Task: estimate the r2SCAN meta-GGA result for Li2SeO4 (R-3).
Answer: second-order elastic constant C11 77.7 GPa, second-order elastic constant C12 43.5 GPa, second-order elastic constant C13 28.9 GPa, second-order elastic constant C33 104 GPa, second-order elastic constant C44 19.1 GPa and second-order elastic constant C14 1.5 GPa

Task: estimate the r2SCAN meta-GGA result for Sc5MgIn4 (Pmmm).
Answer: second-order elastic constant C11 98.7 GPa, second-order elastic constant C12 52.0 GPa, second-order elastic constant C13 47.6 GPa, second-order elastic constant C22 100 GPa, second-order elastic constant C23 54.8 GPa and second-order elastic constant C33 99.8 GPa